DFT results

Compound	Space group	Case	Theory	Result	experimental value
ScRhSn2	Cmce	non-spin-polarized	r²SCAN	density ρ 7.30 g/cm³; energy of cohesion 4.62 eV atom⁻¹; D(E_F) 0.531 per eV per atom	-
CuVF3	F-43m	-	r²SCAN+U	density ρ 4.00 g/cm³; decomposition energy ΔE_d (compound minus competing phases) 309 meV per atom; D(E_F) 0.22 per eV per atom	-
SrNiHf2O6	P21/m	-	r²SCAN+U	density ρ 7.69 g/cm³; decomposition energy ΔE_d (compound minus competing phases) 55 meV per atom	-
WTc3O12	Im-3m	-	r²SCAN	density ρ 5.27 g/cm³; decomposition energy ΔE_d (compound minus competing phases) 36 meV per atom; energy of cohesion 5.42 eV atom⁻¹; D(E_F) 0.23 per eV per atom	-
W6Mn23	Fm-3m	non-spin-polarized	r²SCAN	density ρ 11.63 g/cm³; energy of cohesion 3.78 eV atom⁻¹; D(E_F) 1.434 per eV per atom	-
Mn4N3	Pm-3m	-	r²SCAN	density ρ 6.13 g/cm³; decomposition energy ΔE_d (compound minus competing phases) 55 meV per atom; energy of cohesion 4.43 eV atom⁻¹; D(E_F) 0.36 per eV per atom	-
AlSi6	C2/c	-	r²SCAN	density ρ 2.35 g/cm³; decomposition energy ΔE_d (compound minus competing phases) 40 meV per atom; energy of cohesion 4.47 eV atom⁻¹; D(E_F) 0.07 per eV per atom	-
zinc-blende titanium nitride	-	-	r²SCAN	density ρ 4.29 g/cm³; decomposition energy ΔE_d (compound minus competing phases) 311 meV per atom; energy of cohesion 6.37 eV atom⁻¹; D(E_F) 0.39 per eV per atom	TiN (Fm-3m): cohesive energy 305 kcal/mol; TiN (cubic, Fm-3m): density 5.4 g/cm³ (293 K)
Tl2SnS3	Pnma	-	r²SCAN+rVV10	density ρ 6.21 g/cm³; decomposition energy ΔE_d (compound minus competing phases) 45 meV per atom; energy of cohesion 3.37 eV atom⁻¹	Tl2SnS3 (monoclinic, C2/m): density 6.3 g/cm³ (calculated from lattice parameters, X-ray density)
MgNiGe3As4	P3m1	-	r²SCAN+rVV10	density ρ 5.23 g/cm³; decomposition energy ΔE_d (compound minus competing phases) 129 meV per atom; energy of cohesion 3.59 eV atom⁻¹; D(E_F) 0.18 per eV per atom	-
RhSiSb	R-3m	-	r²SCAN+rVV10	density ρ 7.56 g/cm³; decomposition energy ΔE_d (compound minus competing phases) 164 meV per atom; energy of cohesion 4.89 eV atom⁻¹; D(E_F) 0.36 per eV per atom	-
Sc3MoN5	Pnma	-	r²SCAN	density ρ 4.24 g/cm³; decomposition energy ΔE_d (compound minus competing phases) 155 meV per atom; energy of cohesion 6.08 eV atom⁻¹	-
La4AsO2	P1	-	r²SCAN+rVV10	density ρ 6.60 g/cm³; decomposition energy ΔE_d (compound minus competing phases) 60 meV per atom; energy of cohesion 5.92 eV atom⁻¹; D(E_F) 0.47 per eV per atom	-
NaTcO(AsO4)	C2/c	-	r²SCAN	density ρ 4.66 g/cm³; energy of cohesion 4.69 eV atom⁻¹	-
Mg2Si	Fm-3m	-	r²SCAN+rVV10	density ρ 2.01 g/cm³; decomposition energy ΔE_d (compound minus competing phases) -78 meV per atom; energy of cohesion 3.02 eV atom⁻¹	density 1.94 g/cm³ (fluorite, 293 K)
CuSc2TaN4	Cm	-	r²SCAN	density ρ 7.05 g/cm³; decomposition energy ΔE_d (compound minus competing phases) 129 meV per atom; energy of cohesion 6.27 eV atom⁻¹	-
W2Al4Si	P2/m	-	r²SCAN	density ρ 8.22 g/cm³; decomposition energy ΔE_d (compound minus competing phases) 28 meV per atom; energy of cohesion 5.19 eV atom⁻¹; D(E_F) 0.03 per eV per atom	-
PbTiO4	P2/c	-	r²SCAN+rVV10	density ρ 7.42 g/cm³; decomposition energy ΔE_d (compound minus competing phases) 34 meV per atom; energy of cohesion 5.41 eV atom⁻¹	-
Sr2Zn2SiN4	P21/c	-	r²SCAN	density ρ 5.18 g/cm³; decomposition energy ΔE_d (compound minus competing phases) 88 meV per atom; energy of cohesion 4.14 eV atom⁻¹	-
Cu3Ru2Ta2O12	Pn-3	-	r²SCAN+U	density ρ 7.61 g/cm³; decomposition energy ΔE_d (compound minus competing phases) 38 meV per atom; D(E_F) 0.26 per eV per atom	-
TlYbZnCl7	P-1	-	r²SCAN	density ρ 3.90 g/cm³; decomposition energy ΔE_d (compound minus competing phases) 11 meV per atom; energy of cohesion 3.11 eV atom⁻¹	-
KNdTc2O6	R32	-	r²SCAN	density ρ 6.48 g/cm³; decomposition energy ΔE_d (compound minus competing phases) 0 meV per atom	-
Cs2Hg(TeO3)2	C2/m	-	r²SCAN	density ρ 5.77 g/cm³; decomposition energy ΔE_d (compound minus competing phases) 42 meV per atom; energy of cohesion 3.38 eV atom⁻¹	-
Cs10Rb2TiPb5Sn3S4	P21/m	-	r²SCAN+rVV10	density ρ 4.70 g/cm³; decomposition energy ΔE_d (compound minus competing phases) 33 meV per atom; energy of cohesion 2.91 eV atom⁻¹	-